| Formula | Space group | Case | Method | Remark | Result |
|---|---|---|---|---|---|
| wurtzite AlN doped with La (8.33% of all cation sites), with the dopants filling adjacent c-planes in sequence | - | stress-free conditions, Al44La4N48 computational cell, concerted polarization reversal of the whole cell via the layered hexagonal geometry | r²SCAN | not checked against measurements | polarization reversal barrier 315.1 meV per formula unit; relative energy of the reversed state (initial state = 0, dopants not redistributed) 0.0 meV per formula unit; Psp (half the switching charge along c) 127.2 μC cm⁻² |
| the reaction CH3N(CH2)CH2CH2N(CH3)CH3* → CH3N(CH)CH2CH2N(CH3)CH3* + H* on Al/Co-terminated CoAl(110) | - | - | optB88-vdW//rev-vdW-DF2 | not checked against measurements | reaction energy E_rxn, non-interacting separate adsorbates -0.42 eV |
| the gas-phase reaction SiF3(NHtBu) → SiF3(NH2) + Me2C=CH2 | - | - | ωB97M(2)//PBE0-D3(BJ) | not checked against measurements | reaction enthalpy change, ΔH_rxn (298 K) 68.0 kJ/mol |
| gaseous B(NMe2)2⁻ | - | anion of: bis(dimethylamido)boron | ωB97M-V//ωB97X-D3(BJ) | the ion is at best metastable | multiplicity of the most stable spin state 1 |
| α-cristobalite SiO2(101) with a single-silanol surface concentration of 4.9 × 10¹⁴ cm⁻² | - | reaction O-H* + AlMe2(OiPr) → O-AlMe2* + iPrOH (first ligand exchange), 1.63 nm² supercell | transition-state theory on rev-vdW-DF2//r2SCAN+rVV10 | r2SCAN+rVV10 missed its lab check on barriers; the products lie above the transition state | log10 of the first-order rate constant in s⁻¹ for barrier crossing from the adsorbed state at 100 °C 11.7; log10 of the first-order rate constant in s⁻¹ for barrier crossing from the adsorbed state at 200 °C 11.8; log10 of the first-order rate constant in s⁻¹ for barrier crossing from the adsorbed state at 300 °C 11.9; log10 of the first-order rate constant in s⁻¹ for barrier crossing from the adsorbed state at 400 °C 12.0 |
| V_O filled by two H in low-density amorphous InGaZnO4 (mass density 4.75 g/cm³) | - | EF at the CBM, chemical potentials referenced to ½O2 and ½H2 | r²SCAN | a learned potential made the glass; not checked against measurements | standard deviation of the formation energy over sites, charge state +2 0.47 eV; standard deviation of the formation energy over sites, charge state 0 0.48 eV |
| gaseous CuH(vtms) | - | name: hydrido(vinyltrimethylsilane)copper | binary-encounter-Bethe (BEB) theory on Hartree-Fock orbitals with an ωB97M-V threshold | not checked against measurements; its ionization threshold is unsure; Hartree-Fock's electronic state may differ from DFT's | total ionisation cross section σ_ion for 10 eV electrons 0.348 Å²; total ionisation cross section σ_ion for 12 eV electrons 0.783 Å²; total ionisation cross section σ_ion for 15 eV electrons 2.06 Å²; total ionisation cross section σ_ion for 20 eV electrons 5.79 Å²; total ionisation cross section σ_ion for 30 eV electrons 11.6 Å²; total ionisation cross section σ_ion for 50 eV electrons 16.9 Å² |
| AlAs | F-43m | Frank partial of vacancy type, Burgers vector 1/3⟨111⟩, line along ⟨110⟩, fault plane (111), lowest core structure found, dipole array with cores 17 Å apart | HSE06 on r2SCAN geometries | this method missed its lab check | E_HOMO − E_VBM(bulk) over both dislocation cores, with bulk Eg = 2.09 eV 0.56 eV; lowest empty electronic level of the two cores, referenced to the bulk Ev (Eg,bulk = 2.09 eV) 1.89 eV |